When a-InGaZnO4 with interstitial H (charge state q = -1, hydroxyl with r(O–Zn) = 2.05 Å, r(O–In) = 2.24, 2.40 Å and r(H···O) = 1.74 Å to the next O) is calculated with DFT-r2SCAN (remark: a learned potential made the glass; this method's wavenumbers just missed their lab check), the calculated harmonic O-H stretch frequency is 3182 cm-1, the d_O-H is 0.992 Å and the Bader atomic charge of H is 0.60 e.
We ran DFT-r2SCAN on interstitial H in non-crystalline In-Ga oxide of metal ratio In:Ga = 1:2 (charge state q = +1, hydroxyl with r(O–Ga) = 2.08 Å, r(O–In) = 2.23, 2.35 Å and r(H···O) = 1.53 Å to the next O) (remark: a learned potential made the glass; this method's wavenumbers just missed their lab check) and found that its calculated harmonic O-H stretch frequency is 2836 cm-1, its d_O-H is 1.007 Å and its Bader atomic charge of H is 0.60 e.
We ran DFT-r2SCAN on interstitial H in non-crystalline In-Zn oxide of metal ratio In:Zn = 1:1 (charge +1 (hydroxyl), O–Zn bond lengths 2.07, 2.07 and 2.07 Å, H to next O 1.9 Å) (remark: a learned potential made the glass; this method's wavenumbers just missed their lab check) and found that its calculated harmonic O-H stretch frequency is 3315 cm-1, its d_O-H is 0.987 Å and its Bader atomic charge of H is 0.60 e.
We ran DFT-r2SCAN on H interstitial in amorphous In-Ga-Zn-O (In:Ga:Zn = 1:3:2) (-1 charge state, Zn–OH–In hydroxyl, d(Zn–O) = 1.91 Å, d(In–O) = 2.10 Å, d(H···O) = 1.69 Å to the next O) (remark: a learned potential made the glass; this method's wavenumbers just missed their lab check) and found that its calculated harmonic O-H stretch frequency is 3340 cm-1, its d_O-H is 0.981 Å and its Bader atomic charge of H is 0.61 e.